Computed values

crystal	space group	theory	formation enthalpy [eV/atom]	expt.
rhombohedral Ba3Nb2O8	#148	r2SCAN	-3.2	-
rock-salt ZrN	Fm-3m	vdW-DF-cx	-2.0	formation enthalpy = -87 kcal/mol (298 K)
tetragonal MnCo8	#139	r2SCAN+rVV10	0.0	-
Sc2NiSi	Amm2	r2SCAN	-0.7	-
tetragonal BaPd2O4	#88	r2SCAN	-1.3	-
tetragonal Ti2CuIn	#123	r2SCAN	-0.2	-
orthorhombic CaTiO3	Pnma	HSE06	-3.3	formation enthalpy = -1658.5 kJ/mol (298 K)
orthorhombic Cd3BeO4	#31	r2SCAN	-1.6	-
CuMg4O2(AsO4)2	P-1	r2SCAN+U	-2.2	-
stannite Cu2CdSiTe4	I-42m	HSEsol	-0.3	-
orthorhombic Ag2BiO3	#34	HSE06	-0.5	-
Hg5O2F5	C2/m	r2SCAN+rVV10	-1.2	-